First-principles data

We ran DFT-r2SCAN on NbMoAlC [P-6m2] and found that its lowest optical phonon at the zone centre (negative if imaginary) is 82.27 cm⁻¹. When tetragonal Ga₂AlNAs₂ [I4̄m2] (-1% biaxial strain in the (001) plane) is calculated with DFT-PBEsol, the lowest optical phonon at the zone centre (negative if imaginary) is 68.67 cm⁻¹. When gamma titanium aluminide is calculated with DFT-r2SCAN, the lowest optical phonon at the zone centre (negative if imaginary) is 280.2 cm⁻¹. We ran EAM (force field) on tetragonal Zr₂Ag [I4/mmm] (+0.75% biaxial strain in the (001) plane) (remark: doubtful: it relaxed to a cell whose proportions differ from the given one's by over 8%) and found that its lowest optical phonon at the zone centre (negative if imaginary) is 144.6 cm⁻¹.